DFT results

Within DFT (r2SCAN), Co₄As₃S₅ in R3, No. 146 is found to have a mean Bader basin volume V_Bader of Co of 10.1 Å^3, a mean Bader basin volume V_Bader of As of 16.2 Å^3 and a mean Bader basin volume V_Bader of S of 16.4 Å^3.
Within DFT (r2SCAN), Tm5Ge3C in P63/mcm is found to have a mean Bader basin volume V_Bader of Tm of 16.1 Å^3, a mean Bader basin volume V_Bader of Ge of 31.1 Å^3 and a mean Bader basin volume V_Bader of C of 16.6 Å^3.
Rb2AuI in R-3m was studied in r2SCAN+rVV10, where its mean Bader basin volume V_Bader of Rb equals 30.0 Å^3, its mean Bader basin volume V_Bader of Au equals 54.2 Å^3 and its mean Bader basin volume V_Bader of I equals 62.6 Å^3.
Sc6AlBi2 in P-62m was studied in DFT (r2SCAN), where its mean Bader basin volume V_Bader of Sc equals 15.3 Å^3, its mean Bader basin volume V_Bader of Al equals 39.0 Å^3 and its mean Bader basin volume V_Bader of Bi equals 43.4 Å^3.
Within DFT (r2SCAN), Rb₅KAu₆ in Immm, No. 71 is found to have a mean Bader basin volume V_Bader of Rb of 26.8 Å^3, a mean Bader basin volume V_Bader of K of 21.1 Å^3 and a mean Bader basin volume V_Bader of Au of 41.4 Å^3.
Within DFT (r2SCAN), Mg₃IrZn₈ in R3m, No. 160 is found to have a mean Bader basin volume V_Bader of Mg of 6.1 Å^3, a mean Bader basin volume V_Bader of Ir of 25.5 Å^3 and a mean Bader basin volume V_Bader of Zn of 16.9 Å^3.
La6Mg23 in Fm-3m was studied in DFT (r2SCAN), where its mean Bader basin volume V_Bader of La equals 33.2 Å^3 and its mean Bader basin volume V_Bader of Mg equals 24.9 Å^3.
Within DFT (r2SCAN), Ho₂(C₂O₄)(HPO₃)₂·4H₂O in P-1, No. 2 is found to have a mean Bader basin volume V_Bader of Ho of 12.6 Å^3, a mean Bader basin volume V_Bader of H of 3.4 Å^3, a mean Bader basin volume V_Bader of C of 4.6 Å^3, a mean Bader basin volume V_Bader of P of 3.7 Å^3 and a mean Bader basin volume V_Bader of O of 16.1 Å^3.
Within DFT (r2SCAN), LaCoNi2 in R-3m is found to have a mean Bader basin volume V_Bader of La of 22.8 Å^3, a mean Bader basin volume V_Bader of Co of 15.8 Å^3 and a mean Bader basin volume V_Bader of Ni of 15.9 Å^3.
Within r2SCAN+U, Ca₂CrNbO₆ in I4/m, No. 87 is found to have a mean Bader basin volume V_Bader of Ca of 11.8 Å^3, a mean Bader basin volume V_Bader of Cr of 7.4 Å^3, a mean Bader basin volume V_Bader of Nb of 8.6 Å^3 and a mean Bader basin volume V_Bader of O of 12.6 Å^3.
Within DFT (r2SCAN), Ca₂Ag in P-62m, No. 189 is found to have a mean Bader basin volume V_Bader of Ca of 18.3 Å^3 and a mean Bader basin volume V_Bader of Ag of 55.1 Å^3.
La3Mg2Pd4 in C2/m was studied in DFT (r2SCAN), where its mean Bader basin volume V_Bader of La equals 24.4 Å^3, its mean Bader basin volume V_Bader of Mg equals 8.5 Å^3 and its mean Bader basin volume V_Bader of Pd equals 30.4 Å^3.
KPd₂F₅ in Pnma, No. 62 was studied in DFT (r2SCAN), where its mean Bader basin volume V_Bader of K equals 20.2 Å^3, its mean Bader basin volume V_Bader of Pd equals 15.6 Å^3 and its mean Bader basin volume V_Bader of F equals 14.0 Å^3.
ErCrO₃ in Pnma, No. 62 was studied in r2SCAN+U, where its mean Bader basin volume V_Bader of Er equals 12.1 Å^3, its mean Bader basin volume V_Bader of Cr equals 7.4 Å^3 and its mean Bader basin volume V_Bader of O equals 11.4 Å^3.
Within r2SCAN+rVV10, Y₈P₃Te₄Se in R-3m, No. 166 is found to have a mean Bader basin volume V_Bader of Y of 16.1 Å^3, a mean Bader basin volume V_Bader of P of 31.6 Å^3, a mean Bader basin volume V_Bader of Te of 39.5 Å^3 and a mean Bader basin volume V_Bader of Se of 31.7 Å^3.
SrBi₇Ti₆O₂₄ in P1, No. 1 was studied in DFT (r2SCAN), where its mean Bader basin volume V_Bader of Sr equals 15.4 Å^3, its mean Bader basin volume V_Bader of Bi equals 17.7 Å^3, its mean Bader basin volume V_Bader of Ti equals 7.1 Å^3 and its mean Bader basin volume V_Bader of O equals 12.8 Å^3.
Within DFT (r2SCAN), LaCo6Ge6 in P6/mmm is found to have a mean Bader basin volume V_Bader of La of 17.9 Å^3, a mean Bader basin volume V_Bader of Co of 11.9 Å^3 and a mean Bader basin volume V_Bader of Ge of 15.4 Å^3.
Th2S5 in Pbcn was studied in DFT (r2SCAN), where its mean Bader basin volume V_Bader of Th equals 19.5 Å^3 and its mean Bader basin volume V_Bader of S equals 22.2 Å^3.
Within DFT (r2SCAN), NbRhZn₂ in Pmmn, No. 59 is found to have a mean Bader basin volume V_Bader of Nb of 14.2 Å^3, a mean Bader basin volume V_Bader of Rh of 18.6 Å^3 and a mean Bader basin volume V_Bader of Zn of 13.3 Å^3.
Rb2Pu2TiSe6 in C2/m was studied in r2SCAN+rVV10, where its mean Bader basin volume V_Bader of Rb equals 29.2 Å^3, its mean Bader basin volume V_Bader of Pu equals 21.4 Å^3, its mean Bader basin volume V_Bader of Ti equals 10.2 Å^3 and its mean Bader basin volume V_Bader of Se equals 36.6 Å^3.
BaCuF₆ in P-1, No. 2 was studied in DFT (r2SCAN), where its mean Bader basin volume V_Bader of Ba equals 22.7 Å^3, its mean Bader basin volume V_Bader of Cu equals 6.3 Å^3 and its mean Bader basin volume V_Bader of F equals 13.1 Å^3.
CeMn₂Al₁₀ in Cmcm, No. 63 was studied in DFT (r2SCAN), where its mean Bader basin volume V_Bader of Ce equals 20.8 Å^3, its mean Bader basin volume V_Bader of Mn equals 20.7 Å^3 and its mean Bader basin volume V_Bader of Al equals 14.9 Å^3.
Mg₂HfPt₃ in P-3m1, No. 164 was studied in DFT (r2SCAN), where its mean Bader basin volume V_Bader of Mg equals 5.3 Å^3, its mean Bader basin volume V_Bader of Hf equals 12.2 Å^3 and its mean Bader basin volume V_Bader of Pt equals 25.7 Å^3.
RuIrBi₆ in C2/m, No. 12 was studied in r2SCAN+rVV10, where its mean Bader basin volume V_Bader of Ru equals 20.5 Å^3, its mean Bader basin volume V_Bader of Ir equals 23.8 Å^3 and its mean Bader basin volume V_Bader of Bi equals 30.0 Å^3.
Within DFT (r2SCAN), BaNiSc₂S₄ in Cmcm, No. 63 is found to have a mean Bader basin volume V_Bader of Ba of 24.1 Å^3, a mean Bader basin volume V_Bader of Ni of 12.5 Å^3, a mean Bader basin volume V_Bader of Sc of 10.6 Å^3 and a mean Bader basin volume V_Bader of S of 25.7 Å^3.
RbK₃Tl₄Br₈ in R-3m, No. 166 was studied in r2SCAN+rVV10, where its mean Bader basin volume V_Bader of Rb equals 28.0 Å^3, its mean Bader basin volume V_Bader of K equals 22.1 Å^3, its mean Bader basin volume V_Bader of Tl equals 33.6 Å^3 and its mean Bader basin volume V_Bader of Br equals 43.8 Å^3.
NiInGaF6 in P312 was studied in r2SCAN+U, where its mean Bader basin volume V_Bader of Ni equals 9.0 Å^3, its mean Bader basin volume V_Bader of In equals 31.0 Å^3, its mean Bader basin volume V_Bader of Ga equals 6.5 Å^3 and its mean Bader basin volume V_Bader of F equals 15.1 Å^3.
Within DFT (r2SCAN), Co₃Ni₄Rh₂ in C2/m, No. 12 is found to have a mean Bader basin volume V_Bader of Co of 10.4 Å^3, a mean Bader basin volume V_Bader of Ni of 10.7 Å^3 and a mean Bader basin volume V_Bader of Rh of 14.7 Å^3.
Within r2SCAN+rVV10, C12H18Cl3NO2Si2Ti in P-1 is found to have a mean Bader basin volume V_Bader of N of 17.8 Å^3, a mean Bader basin volume V_Bader of H of 6.9 Å^3, a mean Bader basin volume V_Bader of Ti of 9.2 Å^3, a mean Bader basin volume V_Bader of Si of 4.2 Å^3, a mean Bader basin volume V_Bader of C of 12.7 Å^3 and a mean Bader basin volume V_Bader of O of 14.2 Å^3.
Within DFT (r2SCAN), SrPtF₆ in R-3, No. 148 is found to have a mean Bader basin volume V_Bader of Sr of 17.8 Å^3, a mean Bader basin volume V_Bader of Pt of 12.2 Å^3 and a mean Bader basin volume V_Bader of F of 15.8 Å^3.
Within DFT (r2SCAN), CaNi₃PtB in P6/mmm, No. 191 is found to have a mean Bader basin volume V_Bader of Ca of 12.2 Å^3, a mean Bader basin volume V_Bader of Ni of 12.8 Å^3, a mean Bader basin volume V_Bader of Pt of 20.3 Å^3 and a mean Bader basin volume V_Bader of B of 7.8 Å^3.
Within DFT (r2SCAN), Ti₄ZnGaN₂ in P-6m2, No. 187 is found to have a mean Bader basin volume V_Bader of Ti of 9.9 Å^3, a mean Bader basin volume V_Bader of Zn of 20.5 Å^3, a mean Bader basin volume V_Bader of Ga of 20.8 Å^3 and a mean Bader basin volume V_Bader of N of 11.3 Å^3.